| compound | symmetry | system | functional | remark | result |
|---|---|---|---|---|---|
| Si2N2O | Cmc21 | Al on Si's site next to P on Si's site, charge -1, spin 1/2, about C1 symmetry, nucleus: N with 2 Si at 1.69 to 1.70 Å and 1 P at 1.89 Å, 1.89 Å from the atom with the most spin | DD-PBE0 on HSE06 geometries | this charge is never the stable one | ¹⁴N isotropic hyperfine coupling constant 96.6 MHz; ¹⁴N anisotropic hyperfine constant b (A∥ = a + 2b) 10.3 MHz; ¹⁴N nuclear quadrupole coupling constant -2.48 MHz; Voronoi spin population of the atom 0.226 electrons |
| MoCl5 adsorbed on bare monoclinic HfO2(001) | - | coverage 0.95 per nm², intact | rev-vdW-DF2//r²SCAN+rVV10 | not checked against measurements; the surface is metastable, as it has a lower form | adsorption energy, negative when adsorption is favourable -3.12 eV |
| ordered AlSb0.5As0.5 | P-4m2 | N interstitial defect, ordered alloy | r²SCAN+rVV10 | - | QTAIM charge of the N atom with the defect in the +1 charge state -2.08 e; QTAIM charge of the N atom with the defect in the 0 charge state -2.07 e; QTAIM charge of the N atom with the defect in the -2 charge state -2.47 e; QTAIM charge of the N atom with the defect in the -3 charge state -2.46 e |
| magnesium aluminate spinel | - | Zn interstitial defect, atoms exchanged with reservoirs of the pure elements | HSE06 | a lower state may be missing; not checked against measurements | formation energy (E_F = E_g/2) 3.91 eV; lowest-formation-energy charge state at midgap 2 e; formation energy in the +2 charge state with the Fermi level at the valence band maximum -3.27 eV; formation energy in the 0 charge state with the Fermi level at the valence band maximum 8.89 eV; formation energy in the -2 charge state with the Fermi level at the valence band maximum 22.80 eV |
| AlH(CH3)2 adsorbed on Al/Ni-terminated NiAl(110) precovered with 3.0 Me-amd per nm² | - | 1.64 nm² cell, Me-amd: N,N'-dimethylacetamidinate | optB88-vdW//rev-vdW-DF2 | the same calculation in rev-vdW-DF2 missed its lab check on clean surfaces; the clean surface's cell may differ in width | change in adsorption energy relative to the clean surface (positive = weaker binding) 0.82 eV |
| gaseous GeMe3(NSi2H6) | - | name: (disilylamino)trimethylgermane | G0W0@ωB97X-D3(BJ)//ωB97X-D3(BJ) | - | IE of occupied level 1, numbered from the top with degenerate levels merged 9.4 eV; IE of occupied level 2, numbered from the top with degenerate levels merged 10.8 eV; IE of occupied level 3, numbered from the top with degenerate levels merged 11.2 eV; IE of occupied level 4, numbered from the top with degenerate levels merged 11.5 eV; IE of occupied level 5, numbered from the top with degenerate levels merged 11.9 eV; IE of occupied level 6, numbered from the top with degenerate levels merged 12.3 eV |
| amorphous Ga-Zn-O with Ga:Zn = 1:1 | - | O atom (bonded to 2 Ga and 1 Zn; 2.87 Å from the defect) at an O vacancy (charge 0; the missing O was bonded to 2 Ga and 1 Zn; nearest metals Ga at 1.7 Å, Zn at 1.9 Å, Ga at 2.9 Å, Ga at 3.0 Å and Ga at 3.6 Å) | LAK on r²SCAN geometries | such values missed their lab check; a learned potential made the glass; includes a lasting rearrangement of the glass; the sign means little, as η is near 1 | NQCC C_Q for ¹⁷O -3.64 MHz |
| planar-constrained hexagonal h-ZnS with 4.17% of the cations replaced by Cd | - | stress-free, Zn46Cd2S48 SQS supercell, one configuration | r²SCAN+rVV10 | not checked against measurements | lattice constant a 3.956 angstrom; cell length c 5.809 angstrom |